crystal; system; theory; remark; change in the ferromagnetic slab's spin moment on coating [μB per molecule]
bare Co(0001); ordered monolayer of the phosphonic acid C2H7O3P (R-PO(OH)2 → RPO3H* + ½ H2, R = ethyl), 4.76 molecules per nm², 1 per cell; rev-vdW-DF2; "not checked against measurements; uncertain by about 0.2 μB"; 0.0